DFT results

Within r2SCAN, In3Ga2As3Sb2 [I-4m2] (-2.4% uniaxial strain along [100]) is found to have a lattice parameter c of 31.01 Å, a mass per unit volume of 5.582 g/cm3, a mean nearest-neighbor separation of 2.600 Å, a minimum distance from Ga to its nearest neighbors of 2.516 Å and a first-shell Ga bond distance (max.) of 2.640 Å. Within r2SCAN, rhombohedral GaMnRu$_2$ [R-3m, rhombohedral] (-0.75% (10-10) biaxial strain) is found to have a lattice parameter c of 10.22 Å, a mass per unit volume of 10.37 g/cm3, a mean nearest-neighbor separation of 2.556 Å, a minimum distance from Ga to its nearest neighbors of 2.557 Å, a first-shell Ga bond distance (max.) of 2.587 Å and an out-of-plane strain ε$_⊥$ for the (10-10) orientation of 0.479 %.